Computed values

Task: estimate the r²SCAN result for CdSe₂O₅ [C2/c].
Answer: density 4.79 g/cm³, energy above competing phases -9 meV/atom and cohesive energy 3.50 eV/atom

Q: What does r2SCAN+rVV10 give for La₂(CN₂)₃ [C2/m]?
A: The density is 4.06 g/cm³, the energy above competing phases is -321 meV/atom and the cohesive energy is 6.44 eV/atom.

Q: What does r2SCAN+rVV10 give for BaSiTeO₆ [P312]?
A: The density is 5.20 g/cm³, the energy above competing phases is 3 meV/atom and the cohesive energy is 5.30 eV/atom.

Task: estimate the r2SCAN+rVV10 result for Ac₄GeTe₃ [Cmmm].
Answer: density 7.69 g/cm³, energy above competing phases 4 meV/atom, cohesive energy 5.02 eV/atom and states at Fermi level 0.39 per eV per atom

Q: What does r²SCAN give for VW₂B₄ [Immm]?
A: The density is 11.79 g/cm³, the energy above competing phases is 32 meV/atom, the cohesive energy is 7.01 eV/atom and the states at Fermi level is 0.31 per eV per atom.

Q: What does r²SCAN give for Ca₂In [P6₃/mmc]?
A: The density is 3.40 g/cm³, the energy above competing phases is 26 meV/atom, the cohesive energy is 2.63 eV/atom and the states at Fermi level is 1.16 per eV per atom.

Task: estimate the r2SCAN+rVV10 result for Na₂ZnS₂ [Ibam].
Answer: density 2.84 g/cm³, energy above competing phases 13 meV/atom and cohesive energy 3.19 eV/atom

Task: estimate the r2SCAN+rVV10 result for AgMgGaTe₃ [Cc].
Answer: density 5.18 g/cm³, energy above competing phases 24 meV/atom and cohesive energy 3.11 eV/atom

Q: What does r2SCAN+rVV10 give for CrTi₃Te₈ [C2/m]?
A: The density is 6.21 g/cm³, the energy above competing phases is 3 meV/atom, the cohesive energy is 3.93 eV/atom and the states at Fermi level is 0.26 per eV per atom.

Q: What does r2SCAN+U give for CrGeSbO6 [P42nm]?
A: The density is 6.15 g/cm³ and the energy above competing phases is -1 meV/atom.

Task: estimate the r²SCAN result for La3MgO [Pm-3m].
Answer: density 5.65 g/cm³, energy above competing phases -27 meV/atom, cohesive energy 4.58 eV/atom and states at Fermi level 0.71 per eV per atom

Q: What does r2SCAN+rVV10 give for Ag₃CdSi₂AsSe₅ [P1] (treated as non-magnetic)?
A: The density is 5.42 g/cm³ and the cohesive energy is 3.39 eV/atom.

Q: What does r2SCAN+U give for Fe₄Ga₂O₉ [Cc]?
A: The density is 5.61 g/cm³ and the energy above competing phases is 25 meV/atom.

Task: estimate the r²SCAN result for Ra6VO8 [Fm-3m].
Answer: density 7.77 g/cm³, energy above competing phases 208 meV/atom, cohesive energy 4.91 eV/atom and states at Fermi level 0.28 per eV per atom

Task: estimate the r²SCAN result for Gd₆NiTe₂ [P-62m].
Answer: density 8.44 g/cm³, energy above competing phases -2 meV/atom, cohesive energy 4.50 eV/atom and states at Fermi level 0.67 per eV per atom

Q: What does r²SCAN give for Sr₄Al₂O₆(O₂) [P2₁/c]?
A: The density is 4.29 g/cm³, the energy above competing phases is 106 meV/atom and the cohesive energy is 5.52 eV/atom.

Q: What does r²SCAN give for Ca₇W₄O₁₉ [C2/m]?
A: The density is 6.04 g/cm³, the energy above competing phases is 75 meV/atom and the cohesive energy is 6.24 eV/atom.

Q: What does r2SCAN+rVV10 give for SrMgAg₂ [Pnma]?
A: The density is 5.44 g/cm³, the energy above competing phases is 39 meV/atom, the cohesive energy is 2.71 eV/atom and the states at Fermi level is 0.48 per eV per atom.

Task: estimate the r²SCAN result for Ca₃Ga₃Si₂ [Cmcm].
Answer: density 3.53 g/cm³, energy above competing phases 39 meV/atom, cohesive energy 3.56 eV/atom and states at Fermi level 0.31 per eV per atom

Task: estimate the r²SCAN result for Ru2Ir [Cmcm].
Answer: density 15.91 g/cm³, energy above competing phases -1 meV/atom, cohesive energy 6.63 eV/atom and states at Fermi level 0.78 per eV per atom

Task: estimate the r²SCAN result for Cu₂MgIn₂S₅ [Cm].
Answer: density 4.18 g/cm³, energy above competing phases 23 meV/atom and cohesive energy 3.73 eV/atom

Q: What does r²SCAN give for Cr7TiO12 [P1]?
A: The density is 5.14 g/cm³, the energy above competing phases is 17 meV/atom and the cohesive energy is 5.67 eV/atom.

Task: estimate the r²SCAN result for YNi₃Sn₂ [P-62m].
Answer: density 8.06 g/cm³, energy above competing phases 7 meV/atom, cohesive energy 4.54 eV/atom and states at Fermi level 0.61 per eV per atom

Q: What does r2SCAN+rVV10 give for Cd₂Sn₂SbP₃ [C2]?
A: The density is 5.16 g/cm³, the energy above competing phases is 25 meV/atom and the cohesive energy is 2.99 eV/atom.